Calculated properties

compound; space group; system; functional; result
tetragonal PbSr4O5; I4, No. 79; temperature: 300; Boltzmann equation in the hybrid HSE06; average phonon linewidth-to-frequency ratio at room temperature from the Boltzmann transport equation with HSE06 13.92 %
rhombohedral Ta6CoZnCu8O24; R3, No. 146; -; r2SCAN+U; enthalpy of formation -2.06 eV/atom
Rh3Zn2Si; P-3m1; -; r²SCAN; V/N 12.9 Å^3/atom
(210)-oriented orthorhombic ZnGaO4B surface; Pnma, No. 62; -; r²SCAN; surface energy 0.74 J/m²